DFT results

Q: What does r2SCAN give for Se-site Cl complexed with Zn-site In in zinc-blende ZnSe (q = 0) (remark: such values missed their lab check, which had only other elements)?
A: The initial-state chemical shift of the zinc 2p binding energy for one atom 2.4 Å from the centre of the defect, referenced to the perfect lattice is 0.00 eV, the ΔEB(Zn 2p) relative to the perfect crystal (initial state, mean of 2 atoms 3.0 Å from the defect centre) is 0.12 eV, the initial-state chemical shift of the selenium 3d binding energy for one atom 3.4 Å from the centre of the defect, referenced to the perfect lattice is -0.13 eV, the ΔEB(Se 3d) relative to the perfect crystal (initial state, mean of 2 atoms 3.9 Å from the defect centre) is -0.16 eV, the ΔEB(Se 3d) relative to the perfect crystal (initial state, mean of 2 atoms 4.0 Å from the defect centre) is 0.14 eV and the initial-state chemical shift of the selenium 3d binding energy for one atom 4.1 Å from the centre of the defect, referenced to the perfect lattice is 0.02 eV.